Task: estimate the a mean-field microkinetic model on r²SCAN+rVV10//rev-vdW-DF2 (worse than guessing on published processes) result for thermal ALD of Mo on Mo(110) using MoO₂Cl₂ and Al(CH₃)₃ (doses: 10 Pa for 2 s then 100 Pa for 10 s, with 5 s purges) (remark: this model missed its lab check; saturation is unsure, as dense layers rebuild the surface; no growth of Mo, with solid C favoured; that may be false, as this functional puts deposition too far uphill).
Answer: net Mo growth per cycle (100 °C) 0.00 atoms/nm² and net Mo growth per cycle (300 °C) 0.00 atoms/nm²